Crystal & Space group & System & Method & Result \\
\hline
Ti$_{3}$TaCo$_{12}$ & R-3m, no. 166 & under biaxial strain of +1.2% in the (0001) plane & DFT-PBE & density of states within about 0.4 eV of the Fermi level 1.206 states/eV per atom \\
PbSi5C5Sn & Cm & on the lattice of GeSi5C5Sn & PW91 & density of states within about 0.4 eV of the Fermi level 0.176 states/eV per atom \\
Cr$_{2}$Nb$_{2}$C$_{3}$Si & P3m1, no. 156 & under biaxial strain of +1% in the (0001) plane & DFT-r2SCAN & density of states within about 0.4 eV of the Fermi level 0.465 states/eV per atom; spin polarisation near the Fermi level 27.29 %; largest spin moment on one atom 2.175 μB \\
InAuO & Cmme & - & DFT (LDA) & density of states within about 0.4 eV of the Fermi level 0.134 states/eV per atom \\